Computed values

Crystal & Space group & Case & Functional & Result & observed \\
\hline
KAl2SbO6 & C2/m & spin polarization neglected & DFT (r2SCAN) & computed E_gap 3.47 eV & - \\
NbRh3 & Pm-3m & (111) surface & DFT (r2SCAN) & surface energy 2.53 J/m² & - \\
TaPt & Pmma & - & DFT (r2SCAN) & computed E_gap 0.00 eV & TaPt (phase not stated): band gap = 0 eV (a metal, no gap) \\
YCoC & P4_2/mmc & - & DFT (r2SCAN) & calculated density 5.79 g/cc; E_coh 5.86 eV/atom; density of states at the Fermi level 0.325 per eV per atom & - \\